Computed values

second transition state in the aqueous oxidation of the Si-C bond of Si(OH)2F-CH2SiH3 (a cluster model of SiC or SiCO) by H2O2, 3 further explicit waters, etchant at 1 mol/L, multistep oxidation; at this point: C-O forms, Si-C breaks, O-O breaks and H transfer / B3LYP-D4/C-PCM / distance between the central Si and the leaving C 1.979 angstrom / imaginary frequency magnitude 531 cm-1
zinc-blende GaSb (space group No. 216), pair made of antimony-site silicon and an antimony-site vacancy, lowest-energy configuration for each charge state / HSE (remark: not checked against measurements) / relaxation volume at charge +2, Fermi level at the top of the valence band 15.0 Å^3 / V_rel (q = +2, E_F = CBM) 64.1 Å^3 / minimum dE_f/dε over defect orientations for biaxial tensile strain in the (001) plane, q = +2, E_F at the VBM -62 meV/% / maximum dE_f/dε over defect orientations for biaxial tensile strain in the (001) plane, q = +2, E_F at the VBM -56 meV/% / strain derivative of the defect formation energy for uniaxial stress along [110] (tensile strain positive), charge state +2, E_F at the VBM, minimum over defect orientations -34 meV/% / upper limit over orientations of the formation energy vs. tensile strain slope, uniaxial stress along [110], charge +2, Fermi energy at the valence band edge -27 meV/%
α-cristobalite-type SiO₂(101) with a surface NH₂ concentration of 4.9 × 10¹⁸ m⁻², C atom (in C6H18N3Sn; bonded to 3 H and N; one of 6 alike) of the adsorbed product of the step N-H* + Sn(NMe2)4 → N-Sn(NMe2)3* + HNMe2, adsorbed at a surface density of 0.61 × 10¹⁴ per cm² / PBEsol ΔSCF on r²SCAN+rVV10 geometries (remark: its lab check passed, but had no case like this; one of several forms of this termination; the surface is metastable, as it has a lower form; the product may have lower forms) / C 1s core-level binding energy (CLBE, from the surface's pre-adsorption vacuum level, aligned to one measured peak) 290.12 eV
Cp ligand loss, Al(CH₃CH(CH₂)CH₃)2(C5H5)(ads) → Al(CH₃CH(CH₂)CH₃)2(ads) + C5H5(ads), on the Al-terminated Ni₂Al₃(101̄1) surface / harmonic transition-state theory on RPBE//rev-vdW-DF2 / log₁₀(k_−1/s⁻¹), reverse step, per site with θ = 1 for each reacting adsorbate, T = 300 °C 5.0 / log₁₀ of the surface reaction probability per collision from the gas phase at 300 °C -6.7
monoclinic HfO₂, pair made of hafnium-site lutetium and hafnium-site titanium, charge +2, spin 3/2, about C1 symmetry, nucleus: O with 1 Ti at 1.83 Å, 1 Lu at 2.27 Å and 1 Hf at 2.32 Å, 2.55 Å from the atom with the most spin / PBEsol on HSE06 geometries (remark: the sign means little, as η is near 1) / ¹⁷O C_Q 2.30 MHz
hexagonal GaN, pair made of gallium-site iron and a gallium-site vacancy, net spin moment: 5 μB for charge -1, 6 μB for charge -2 / DD-r²SCAN (remark: may be a broken-symmetry spin state; the spin is unsure; from an extrapolated curve; such barriers missed their lab check, and real ones can be far lower) / classical hole-capture energy barrier from the crossing of the configuration-coordinate curves, initial charge -2 1.47 eV
surface reaction Si₂H₆_ads → SiH₃SiH₂_ads + H_ads on Rh(111) with 11.9 × 10¹⁴ cm⁻² of preadsorbed F, 1.01 nm² of surface per periodic cell / harmonic transition-state theory on rev-vdW-DF2 (remark: this method missed its lab check on clean surfaces' barriers; an adsorbed state may be short-lived; it may split as it lands; the saddle has no imaginary mode on a rigid slab; may be too fast, as any rise to the separated fragments isn't counted; a reactant or product has no intact minimum) / log10 k_fwd (s⁻¹) at 200 °C 11.6 / log10 k_fwd (s⁻¹) at 300 °C 11.8 / log10 k_fwd (s⁻¹) at 400 °C 11.9
hydroxylated α-Al₂O₃(11̄02) (4.1 terminal OH/nm², 4.1 bridging OH/nm²), band of the bend of OH bonded to three Al (the lower in wavenumber of 2 such; 3 modes per cell) at the reacting site before the step O-H* + SiMe3(NMe2) → O-SiMe3* + HNMe2, cell covering 1.2 square nanometres / rev-vdW-DF2 (remark: such values missed their lab check in r2SCAN+rVV10) / intensity-weighted mean harmonic frequency 1085 cm-1